Simulation summary

formula, system, functional, remark, "transition-state energy for polarization switching, relative to the initial polar state [meV per formula unit]", "relative energy of the reversed state (initial state = 0, dopants not redistributed) [meV per formula unit]"
wurtzite AlN with Gd on 16.7% of the cation sites, "(0001) film at +2% biaxial strain, one quasi-random Al40Gd8N48 cell, uniform polarization reversal through the layered hexagonal structure", r²SCAN+rVV10, not checked against measurements, 311.0, 5.0